DFT results

Calculations on ordered GaP0.25As0.75 [Pc] ((010) in-plane biaxial strain of +3%) with GFN1-xTB (tight binding) yield a volume of 24.6 Å³ per atom. Calculations on MgZn5S6 [R3] with MACE-MPA-0 (machine-learned potential) yield a volume of 20.7 Å³ per atom. Experimentally, unstrained NiSi2 (Fm-3m) has a density of 4.8 g/cm³ (300 K). Calculations on CaF2-type NiSi2 (-3% uniaxial strain parallel to [001]) with GGA-PBEsol yield a density ρ of 4.893 g/cm3, a mean nearest-neighbour (NN) spacing of 2.332 Å, a shortest Si–neighbor distance in the first coordination shell of 2.332 Å, a distance from silicon to the furthest atom in its first coordination sphere of 2.332 Å and a mean lateral strain ε_lat of 1.310 %. With GGA-PBE, we obtain for Ti2Al3C4 [P6_3/mmc] ((11-20) in-plane biaxial strain of +0.5%) a unit cell dimension a of 3.265 Å, a cell length c of 21.44 Å, a density ρ of 3.785 g/cm3, a mean nearest-neighbour (NN) spacing of 2.049 Å, a shortest Al–neighbor distance in the first coordination shell of 1.881 Å and a distance from aluminum to the furthest atom in its first coordination sphere of 2.058 Å. With RPBE, we obtain for TaCrP8 [C2] ((001) in-plane biaxial strain of -2%) a D(E) averaged from about 0.2 eV below to about 0.2 eV above EF of 0.246 states/eV per atom. With SevenNet-0 (machine-learned potential), we obtain for CsRbSiBrI5 [Imm2] (+1.6% biaxial strain in the (001) plane) a volume of 42.7 Å³ per atom. Calculations on InGaAlN3 [P3m1] with PET-MAD-S 1.6 (machine-learned potential) yield a bulk modulus of 175 GPa. Experiment gives Al2O3 (hR10, R-3c) a band gap of 8.7 eV (ceramic, >99% purity). With HSE06@PBE, we obtain for theta-Al2O3 [C2/m] a theoretical minimum direct band gap of 6.973 eV.